3C-SiC (F-43m), H on C's site, charge +1, H relaxed off the site, like an interstitial beside a vacancy, no free-carrier scattering; r2SCAN + T-matrix and Boltzmann transport (remark: this method missed its lab check on dopants that give free carriers; the defect's scattering is probably a little low; may not be converged in the phonon mesh; rough, as it's largely extrapolated to long waves); lattice thermal conductivity (LTC) with 1 × 10^21 defects/cm^3 at T = 300 K: 65.0 W m⁻¹ K⁻¹